{"formula": "tetragonal IrRhPt10", "sg": "I4/mmm", "case": "under biaxial strain of -1.5% in the (001) plane", "xc": "HSE06", "electronic DOS in a window of about ±0.4 eV centered on the Fermi energy [states/eV per atom]": 1.081, "ΔE vs. the undeformed cell [meV per atom]": 6.789, "mean in-plane stress (negative in compression) [GPa]": -5.129}
{"formula": "Ra2LaBiO6", "sg": "R-3", "xc": "SOGGA", "calculated E_g [eV]": 2.2}